Al₆FeRu [Pmn2₁] | B1WC (remark: doubtful: it includes the strain energy of another functional's geometry) | energy of mixing from FeAl3 and RuAl3 in the P42/mnm structure: 4.728 meV/atom